Formula, Method, Log10 of the forward rate constant in s⁻¹ (200 °C), Log10 of the forward rate constant in s⁻¹ (300 °C), Log10 of the forward rate constant in s⁻¹ (400 °C), "Log10 of the backward rate constant in s⁻¹ (300 °C, per site at unit coverages)"
the reaction CNH* → CN* + H* on Ru(10-15), harmonic transition-state theory on RPBE//rev-vdW-DF2, 2.7, 4.5, 5.9, 1.3
surface decomposition of Mo(C2H5)* to Mo* + C2H5* over Mo(110), harmonic transition-state theory on RPBE//rev-vdW-DF2, 10.2, 10.6, 10.9, 9.1